At the r²SCAN+rVV10 level, the reaction La-O + H2S → La-SH + H-O of one molecule with one La-O bond in amorphous La2Si2O7 (at one 2.43 Å bond picked as typical, with the attacked La bonded to 6 O, and the leaving O to 1 Si and 2 La at angles of 116° and 136° to the bond) (remark: this method missed its lab check on reaction energies; a learned potential made the glass; other bonds change too; the search is unsure in glasses with a metal; the attacked bond doesn't fully break) shows a reaction free energy ΔG (T = 25 °C, p = 1 bar for each gas) of 1.83 eV, a reaction free energy ΔG (T = 400 °C, p = 1 bar for each gas) of 2.48 eV and a reaction free energy ΔG (T = 900 °C, p = 1 bar for each gas) of 3.29 eV.
According to r²SCAN+rVV10, the reaction Si-N + HCl → Si-Cl + H-N of one molecule with one Si-N bond in amorphous-phase Hf2Si2O5N2 (attack at Si bearing 2 O and 2 N, one 1.7 Å bond chosen as representative, leaving N attached to 3 Si with its other bonds 122° and 123° from it) (remark: this method missed its lab check on reaction energies; a learned potential made the glass; other bonds change too; the search is unsure in glasses with a metal; the molecule splits at another bond first) has a reaction free energy ΔG (T = 25 °C, p = 1 bar for each gas) of 3.38 eV, a reaction free energy ΔG (T = 400 °C, p = 1 bar for each gas) of 3.99 eV and a reaction free energy ΔG (T = 900 °C, p = 1 bar for each gas) of 4.78 eV.
At the r²SCAN+rVV10 level, the reaction Si-O + CH3OH → Si-OCH3 + H-O of one molecule with one Si-O bond in organosilica glass (SiCOH) with Si:CH3 = 3:1 (model composition Si30C10O55H30) (attack at the Si of one SiO3C1 unit, 1.64 Å bond taken as typical, leaving O shared by 2 Si with a bridging angle of 132°) (remark: this method missed its lab check on reaction energies; the glass is a bond-switching model) shows a reaction free energy ΔG (T = 25 °C, p = 1 bar for each gas) of 0.76 eV, a reaction free energy ΔG (T = 400 °C, p = 1 bar for each gas) of 1.40 eV and a reaction free energy ΔG (T = 900 °C, p = 1 bar for each gas) of 2.19 eV.
At the r²SCAN+rVV10 level, the reaction In-O + H2 → In-H + H-O of one molecule with one In-O bond in amorphous-phase InGaZnO4 (one 2.18-Å bond chosen as typical, the In under attack bonded to 5 O, the departing O to 1 Ga, 1 Zn and 1 In at 114° and 126° to that bond) (remark: this method missed its lab check on reaction energies; a learned potential made the glass; other bonds change too; the search is unsure in glasses with a metal; reducing the cations instead may be far more favourable) shows a reaction free energy ΔG (T = 25 °C, p = 1 bar for each gas) of 1.62 eV, a reaction free energy ΔG (T = 400 °C, p = 1 bar for each gas) of 2.12 eV and a reaction free energy ΔG (T = 900 °C, p = 1 bar for each gas) of 2.77 eV.
At the r²SCAN+rVV10 level, the reaction S-S + CH3OH → S-OCH3 + H-S of one molecule with one S-S bond in amorphous GeS2 (at one 2.05 Å bond picked as typical, with the attacked S bonded to 1 S and 1 Ge, and the leaving S to 1 S and 1 Ge at an angle of 93° to the bond) (remark: this method missed its lab check on reaction energies; a learned potential made the glass) shows a reaction free energy ΔG (T = 25 °C, p = 1 bar for each gas) of 1.23 eV, a reaction free energy ΔG (T = 400 °C, p = 1 bar for each gas) of 1.84 eV and a reaction free energy ΔG (T = 900 °C, p = 1 bar for each gas) of 2.60 eV.
At the r²SCAN+rVV10 level, the reaction B-O + CH3OH → B-OCH3 + H-O of one molecule with one B-O bond in borophosphosilicate glass with three B and two P to 14 Si (modelled as Si28B6P4O75) (at one 1.38 Å bond picked for a low transition state, with the attacked B bonded to 3 O, and the leaving O to 1 B and 1 Si at an angle of 127° to the bond) (remark: this method missed its lab check on reaction energies; the glass is a bond-switching model) shows a reaction free energy ΔG (T = 25 °C, p = 1 bar for each gas) of -0.13 eV, a reaction free energy ΔG (T = 400 °C, p = 1 bar for each gas) of 0.49 eV and a reaction free energy ΔG (T = 900 °C, p = 1 bar for each gas) of 1.27 eV.
According to r²SCAN+rVV10, the reaction Ga-O + H2 → Ga-H + H-O of one molecule with one Ga-O bond in amorphous-phase Ga2O3 (single site chosen for a low-energy TS and product: bond length 1.78 Å, Ga under attack bound to 4 O, departing O bound to 2 Ga with a bond angle of 140°) (remark: this method missed its lab check on reaction energies; a learned potential made the glass; other bonds change too; the search is unsure in glasses with a metal; reducing the cations instead may be far more favourable; the attacked bond doesn't fully break) has a reaction free energy ΔG (T = 25 °C, p = 1 bar for each gas) of -0.12 eV, a reaction free energy ΔG (T = 400 °C, p = 1 bar for each gas) of 0.35 eV and a reaction free energy ΔG (T = 900 °C, p = 1 bar for each gas) of 0.99 eV.
At the r²SCAN+rVV10 level, the reaction Si-O + HF → Si-F + H-O of one molecule with one Si-O bond in amorphous-phase CaMgSi2O6 (one typical bond, r(Si–O) = 1.67 Å, CN(attacked Si) = 4 O, CN(leaving O) = 2 Si + 1 Ca, θ at O = 88°, 111° relative to the bond) (remark: this method missed its lab check on reaction energies; a learned potential made the glass; other bonds change too; the search is unsure in glasses with a metal) shows a reaction free energy ΔG (T = 25 °C, p = 1 bar for each gas) of 0.19 eV, a reaction free energy ΔG (T = 400 °C, p = 1 bar for each gas) of 0.77 eV and a reaction free energy ΔG (T = 900 °C, p = 1 bar for each gas) of 1.51 eV.
At the r²SCAN+rVV10 level, the reaction Si-O + H2 → Si-H + H-O of one molecule with one Si-O bond in compacted amorphous SiO2 (single reaction site picked for a low TS: breaking bond 1.65 Å, first shell of attacked Si 4 O, first shell of leaving O 2 Si, angle at leaving atom 124°) (remark: this method missed its lab check on reaction energies; the glass is a bond-switching model) shows a reaction free energy ΔG (T = 25 °C, p = 1 bar for each gas) of 0.86 eV, a reaction free energy ΔG (T = 400 °C, p = 1 bar for each gas) of 1.34 eV and a reaction free energy ΔG (T = 900 °C, p = 1 bar for each gas) of 1.99 eV.
According to r²SCAN+rVV10, the reaction Se-Se + H2 → Se-H + H-Se of one molecule with one Se-Se bond in amorphous As2Se3 (at one 2.37 Å bond picked for a low product, with the attacked Se bonded to 1 Se and 1 As, and the leaving Se to 1 Se and 1 As at an angle of 97° to the bond) (remark: this method missed its lab check on reaction energies; a learned potential made the glass) has a reaction free energy ΔG (T = 25 °C, p = 1 bar for each gas) of 0.37 eV, a reaction free energy ΔG (T = 400 °C, p = 1 bar for each gas) of 0.75 eV and a reaction free energy ΔG (T = 900 °C, p = 1 bar for each gas) of 1.24 eV.
According to r²SCAN+rVV10, the reaction Ge-Se + H2S → Ge-SH + H-Se of one molecule with one Ge-Se bond in amorphous-phase GeSe2 (one representative site, d(Ge–Se) = 2.36 Å, ∠Ge–Se–Ge = 102°, attacked Ge bound to 4 Se, leaving Se to 2 Ge) (remark: this method missed its lab check on reaction energies; a learned potential made the glass) has a reaction free energy ΔG (T = 25 °C, p = 1 bar for each gas) of 1.09 eV, a reaction free energy ΔG (T = 400 °C, p = 1 bar for each gas) of 1.68 eV and a reaction free energy ΔG (T = 900 °C, p = 1 bar for each gas) of 2.42 eV.
According to r²SCAN+rVV10, the reaction B-C + CH3OH → B-OCH3 + H-C of one molecule with one B-C bond in amorphous SiBCN containing 8 atomic percent hydrogen (modeled as Si28B24N54C8H10) (attack on B bonded to 2 N and 1 C, at one 1.65 Å bond chosen for a low-energy TS, the leaving C linked to 3 B and 1 Si with angles of 103°, 113° and 117° to that bond) (remark: this method missed its lab check on reaction energies; the glass is a bond-switching model; this glass's gap and easiest reactions may be those of defects) has a reaction free energy ΔG (T = 25 °C, p = 1 bar for each gas) of -0.57 eV, a reaction free energy ΔG (T = 400 °C, p = 1 bar for each gas) of 0.11 eV and a reaction free energy ΔG (T = 900 °C, p = 1 bar for each gas) of 0.99 eV.
According to r²SCAN+rVV10, the reaction Ti-O + NH3 → Ti-NH2 + H-O of one molecule with one Ti-O bond in amorphous-phase TiSi2O6 (cleavage of one 1.82 Å bond chosen for a low-lying transition state, between an attacked Ti bonded to 6 O and a leaving O bonded to 1 Si and 1 Ti with a bond angle of 140°) (remark: this method missed its lab check on reaction energies; a learned potential made the glass; other bonds change too; the search is unsure in glasses with a metal; the attacked bond doesn't fully break) has a reaction free energy ΔG (T = 25 °C, p = 1 bar for each gas) of 0.01 eV, a reaction free energy ΔG (T = 400 °C, p = 1 bar for each gas) of 0.68 eV and a reaction free energy ΔG (T = 900 °C, p = 1 bar for each gas) of 1.51 eV.
At the r²SCAN+rVV10 level, the reaction Y-O + HCl → Y-Cl + H-O of one molecule with one Y-O bond in amorphous-phase Y2O3 (one representative bond of length 2.23 Å between the attacked Y (bound to 6 O) and the departing O (bound to 4 Y, at 104°, 110° and 115° to the bond)) (remark: this method missed its lab check on reaction energies; a learned potential made the glass; other bonds change too; the search is unsure in glasses with a metal; the molecule falls apart with no barrier; the attacked bond doesn't fully break; counted from a lower form of the glass) shows a reaction free energy ΔG (T = 25 °C, p = 1 bar for each gas) of -0.02 eV, a reaction free energy ΔG (T = 400 °C, p = 1 bar for each gas) of 0.58 eV and a reaction free energy ΔG (T = 900 °C, p = 1 bar for each gas) of 1.34 eV.
At the r²SCAN+rVV10 level, the reaction Si-O + HBr → Si-Br + H-O of one molecule with one Si-O bond in amorphous SiOCN containing 11 atomic percent hydrogen (modeled as Si40O40N18C10H14) (local environment of one typical 1.61 Å bond: 2 O, 1 N and 1 C around the attacked Si, 2 Si around the departing O, with a 152° bond angle at the latter) (remark: this method missed its lab check on reaction energies; the glass is a bond-switching model; the attacked bond doesn't fully break) shows a reaction free energy ΔG (T = 25 °C, p = 1 bar for each gas) of 2.02 eV, a reaction free energy ΔG (T = 400 °C, p = 1 bar for each gas) of 2.62 eV and a reaction free energy ΔG (T = 900 °C, p = 1 bar for each gas) of 3.40 eV.
According to r²SCAN+rVV10, the reaction Si-CH3 + H2S → Si-SH + CH4 of one molecule with one Si-CH3 bond in methylated silica glass (SiCOH) with equal numbers of methyl groups and Si atoms (simulation cell Si22C22O33H66) (single typical bond, r = 1.84 Å, target Si (O 1.63, O 1.63, O 1.63, C 1.84 Å), departing C (3 H, 1 Si, at 111°, 111°, 111° to the bond)) (remark: this method missed its lab check on reaction energies; the glass is a bond-switching model) has a ΔG of reaction with the byproduct outgassed at 25 °C, 1 bar per gas of -0.54 eV, a ΔG of reaction with the byproduct outgassed at 400 °C, 1 bar per gas of -0.46 eV and a ΔG of reaction with the byproduct outgassed at 900 °C, 1 bar per gas of -0.34 eV.
At the r²SCAN+rVV10 level, the reaction Si-N + H2S → Si-SH + H-N of one molecule with one Si-N bond in amorphous-phase Si2N2O (one 1.72 Å Si-N bond singled out for a low TS, attacked Si center bearing 1 O and 3 N, outgoing N attached to 3 Si with its other bonds 87° and 122° from the one that breaks) (remark: this method missed its lab check on reaction energies; a learned potential made the glass; the attacked bond doesn't fully break) shows a reaction free energy ΔG (T = 25 °C, p = 1 bar for each gas) of 1.42 eV, a reaction free energy ΔG (T = 400 °C, p = 1 bar for each gas) of 2.07 eV and a reaction free energy ΔG (T = 900 °C, p = 1 bar for each gas) of 2.90 eV.
According to r²SCAN+rVV10, the reaction Si-O + HBr → Si-Br + H-O of one molecule with one Si-O bond in fluorosilicate glass (SiOF) with 7% F (modelled as Si36F8O68) (at one 1.62 Å bond picked as typical, with the attacked Si bonded to 4 O, and the leaving O to 2 Si at an angle of 142° to the bond) (remark: this method missed its lab check on reaction energies; the glass is a bond-switching model) has a reaction free energy ΔG (T = 25 °C, p = 1 bar for each gas) of 1.76 eV, a reaction free energy ΔG (T = 400 °C, p = 1 bar for each gas) of 2.30 eV and a reaction free energy ΔG (T = 900 °C, p = 1 bar for each gas) of 2.98 eV.
At the r²SCAN+rVV10 level, the reaction Nb-O + H2S → Nb-SH + H-O of one molecule with one Nb-O bond in amorphous-phase Nb2O5 (single reaction site picked for a low TS: breaking bond 2.01 Å, first shell of attacked Nb 5 O, first shell of leaving O 2 Nb, angle at leaving atom 151°) (remark: this method missed its lab check on reaction energies; a learned potential made the glass; other bonds change too; the search is unsure in glasses with a metal; the attacked bond doesn't fully break) shows a reaction free energy ΔG (T = 25 °C, p = 1 bar for each gas) of 0.13 eV, a reaction free energy ΔG (T = 400 °C, p = 1 bar for each gas) of 0.79 eV and a reaction free energy ΔG (T = 900 °C, p = 1 bar for each gas) of 1.63 eV.
At the r²SCAN+rVV10 level, the reaction Hf-O + NH3 → Hf-NH2 + H-O of one molecule with one Hf-O bond in amorphous-phase HfAl2O5 (single representative site, r(Hf–O) = 2.12 Å, 6 O on the attacked Hf, 2 Al + 1 Hf on the leaving O, angles to the bond 117°/132°) (remark: this method missed its lab check on reaction energies; a learned potential made the glass; other bonds change too; the search is unsure in glasses with a metal; the attacked bond doesn't fully break) shows a reaction free energy ΔG (T = 25 °C, p = 1 bar for each gas) of 2.45 eV, a reaction free energy ΔG (T = 400 °C, p = 1 bar for each gas) of 3.10 eV and a reaction free energy ΔG (T = 900 °C, p = 1 bar for each gas) of 3.93 eV.